Simulation summary

Crystal, Space group, Case, Functional, Remark, Result, lab value
Ag5Al4, Immm, -, r2SCAN, -, volume 16.4 A^3/atom, -
Al₆MoRu₂, "Fmmm, No. 69", -, PBEsol, -, a 4.484 angstrom; unit-cell parameter b 8.464 angstrom; c lattice constant 13.49 angstrom; D_calc 5.968 g cm⁻³; average nearest-neighbor distance ⟨d_NN⟩ 2.583 angstrom, -
AlMn₂Sn, "P4/mmm, No. 123", -, PBEsol, -, theoretical bandgap 0.00 eV, -
Fe3Si, Fm-3m, -, PET-OMat-S (machine-learned potential), -, compression modulus 191 GPa, -
Pd3Fe7, C2/m, spins alternating (010) planes, HSEsol, doubtful: it includes the strain energy of another functional's geometry, energy relative to the ferromagnetically initialized state 264.5 meV per Fe atom, -
tungsten carbide, "P6₃/mmc, No. 194", -, PET-MAD-S 1.6 (machine-learned potential), -, Debye temperature from elastic wave velocities 631.3 K, WC (P-6m2): Debye temperature = 493 K (calorimetric)
FScSe, "C2/m, No. 12", -, DSH, -, theoretical bandgap 3.14 eV, -
tantalum arsenide, "I4₁md, No. 109", shear strain of +3.6% between the [110] and [001] directions, r2SCAN, -, average nearest-neighbor distance ⟨d_NN⟩ 2.594 angstrom; shortest Ta–neighbor distance in the first coordination shell 2.594 angstrom; longest Ta–X distance (X = first-shell neighbor) 2.630 angstrom, -